Q: What does r2SCAN give for Mg$_3$Ir$_2$Ag (space group P4/mmm)?
A: The bulk modulus B$_0$ is 117 GPa.

Q: What does r²SCAN+rVV10 give for monoclinic RbAgCrTe3 (space group P21/m)?
A: The electric field gradient V$_{zz}$ at Cr is 0.92 ×10²¹ V/m², the (V$_{xx}$ − V$_{yy}$)/V$_{zz}$ at the Cr site is 0.90, the magnitude of the Cr quadrupole coupling constant is 3.32 MHz and the maximum chromium nuclear quadrupole resonance (NQR) frequency is 1.88 MHz.

Q: What does r2SCAN give for LaMg$_2$P$_2$ (space group P$\bar{3}$m1)?
A: The nearest-neighbour bond length d(Mg–P) is 2.57 angstrom and the nearest-neighbour bond length d(La–P) is 3.09 angstrom.

Q: What does r²SCAN+U+rVV10 shifted to the HSE06 gap give for RbCdMnBr$_5$ (space group C2/c)?
A: The photon energy hν at the 1 per micron onset of direct absorption is 3.93 eV, the calculated absorption onset energy minus bandgap is 0.15 eV, the photon energy hν at the 10 per micron onset of direct absorption is 4.50 eV, the optical absorption coefficient for vertical transitions at a wavelength of 589 nm is 0.00 per μm and the ideal solar conversion efficiency of a 0.5 micron thick PV cell without phonon-assisted absorption is 0.1 %.